r²SCAN+rVV10 run on 4-layer WS2 with AbA CaC AbA BaB stacking, stacking listed bottom to top, anions in uppercase finished: in-plane lattice constant held at the single-layer value = 3.173 Å
optB86b-vdW run on 5-layer stack of WSe2 in AbA BcB CaC BcB AbA stacking, stacking listed bottom to top, anions in uppercase (remark: not checked against measurements) finished: in-plane lattice constant held at the single-layer value = 3.297 Å, areal binding energy per interlayer interface = 24.84 meV/Å^2, electrostatic potential offset between vacuum plateaus (top minus bottom) = 0.0 mV, 2D polarization Pz (+z upward, normal to the layers) = 0.000 pC/m
LDA run on a 5-layer stack of BN in Ab Bc Cb Ba Ab stacking, sites lettered from the bottom, anions in capitals (remark: not checked against measurements) finished: in-plane lattice constant held at the single-layer value = 2.489 Å, electrostatic potential offset between vacuum plateaus (top minus bottom) = 299.9 mV, 2D polarization Pz (+z upward, normal to the layers) = 2.655 pC/m
r²SCAN+rVV10 run on 4-layer MoS2 slab with the stacking sequence AbA BcB CbC BcB, stacking listed bottom to top, anions in uppercase finished: in-plane lattice constant held at the single-layer value = 3.171 Å
rev-vdW-DF2 run on 4L-MoSe2 (AbA BcB AbA BaB), stacking listed bottom to top, anions in uppercase (remark: not checked against measurements) finished: in-plane lattice constant held at the single-layer value = 3.294 Å, areal binding energy per interlayer interface = 22.73 meV/Å^2, electrostatic potential offset between vacuum plateaus (top minus bottom) = -0.2 mV, 2D polarization Pz (+z upward, normal to the layers) = -0.002 pC/m